First-principles data

wurtzite gallium mononitride (space group No. 186), gallium-site manganese complexed with the nitrogen vacancy, charge 0, spin 5/2, about Cs symmetry, nucleus: Ga with 4 N at 1.92 to 1.96 Å, 3.18 Å from the atom with the most spin, mean of 2 alike by PBEsol on HSE06 geometries (remark: the isotropic part lacks core polarization) => ⁶⁹Ga isotropic hyperfine coupling 11.4 MHz, anisotropic part (A∥ − a_iso)/2 of the ⁶⁹Ga hyperfine interaction 0.80 MHz
β-gallia (space group No. 12), gallium-site tantalum, charge +1, spin 1/2, on the Ga site with 6 O at a mean 2.00 Å, about Cs symmetry, nucleus: Ga with 4 O at 1.82 to 1.89 Å, 3.49 Å from the atom with the most spin, mean of 2 alike by PBEsol on HSE06 geometries (remark: sensitive to the k-mesh; rough, as it's sensitive to the k-mesh; the isotropic part lacks core polarization) => ⁶⁹Ga isotropic hyperfine coupling 6.63 MHz, anisotropic part (A∥ − a_iso)/2 of the ⁶⁹Ga hyperfine interaction 0.25 MHz